N12 gives a cadmium-on-niobium substitution in NbAs in #109 (1 in 18) (remark: doubtful) an energy of substitution of 3.8 eV.

HSE06 gives an yttrium-on-hafnium substitution in Hf₂S in #194 (1 in 16) an energy of substitution of -0.1 eV.

PET-OMat-S (machine-learned potential) predicts that a silver-on-gallium substitution in Ga₂S₂Te in #109 (1 in 12) has an energy of substitution of 2.1 eV.

r2SCAN gives Te substituting for Ge in stannite Cu2HgGeS4 in I-42m (1 in 4) an energy of substitution of 2.6 eV.

r2SCAN predicts that an antimony-on-sulfur substitution in SnCsTe₂S in #2 (1 in 6) has an energy of substitution of 2.1 eV.

PET-OMat-S (machine-learned potential) predicts that a strontium-on-lanthanum substitution in CuLa₂O₄ in #64 (1 in 8) has an energy of substitution of 2.2 eV.

PBEsol gives a vanadium-on-molybdenum substitution in Mo₂CSi in #187 (1 in 18) an energy of substitution of -0.2 eV.

vdW-DF-C09 gives an antimony-on-arsenic substitution (site 3 of 3) in ordered GaP₀.₆₂₅As₀.₃₇₅ in #1 (1 in 6) (remark: doubtful: it includes the strain energy of another functional's geometry) an energy of substitution of 0.7 eV.

r²SCAN+D4 gives an indium-on-mercury substitution (site 4 of 4) in Hg₃Se₂Te in #25 (1 in 12) (remark: doubtful) an energy of substitution of -0.6 eV.

PBEsol gives a titanium-on-bismuth substitution (3-fold site) in pilsenite (Bi₄Te₃) in #166 (1 in 16) (remark: doubtful) an energy of substitution of 1.1 eV.

MACE-MPA-0 (machine-learned potential) gives an iron-on-rhodium substitution in Rh₃Ti in #194 (1 in 18) an energy of substitution of 0.6 eV.

MS0 gives a titanium-on-gold substitution in Au₂Nb in #191 (1 in 18) (remark: doubtful: it includes the strain energy of another functional's geometry) an energy of substitution of 0.5 eV.